Calculations on the W-C pair (W on Cu's site and interstitial C) in Cu [Fm-3m] (108-site supercell) with PBEsol on rescaled r2SCAN geometries (remark: not checked against measurements; only an order of magnitude, with no vibrational entropy) yield an equilibrium log₁₀[c_pair/(c1 c2)] in dilute solution at 100 °C (c1 and c2 for unpaired atoms, all concentrations per host atom) of 16.5 and an equilibrium log₁₀[c_pair/(c1 c2)] in dilute solution at 400 °C (c1 and c2 for unpaired atoms, all concentrations per host atom) of 9.5.

Calculations on a pair of substitutional copper (replacing aluminum) and interstitial nitrogen atoms in Al (aluminum) [#225] (periodic simulation cell of 108 sites) with PBEsol on rescaled r2SCAN geometries (remark: not checked against measurements; takes r2SCAN's k-mesh correction, which is too large for this functional; may not be converged with the k-mesh; only an order of magnitude, with no vibrational entropy) yield an equilibrium log₁₀[c_pair/(c1 c2)] in dilute solution at 100 °C (c1 and c2 for unpaired atoms, all concentrations per host atom) of 1.8 and an equilibrium log₁₀[c_pair/(c1 c2)] in dilute solution at 400 °C (c1 and c2 for unpaired atoms, all concentrations per host atom) of 1.6.